{"compound": "monoclinic Na₂PdO₃", "space_group": "C2/m", "method": "SevenNet-0 (machine-learned potential)", "remark": "without LO-TO splitting", "highest zone-center phonon frequency [cm⁻¹]": 488}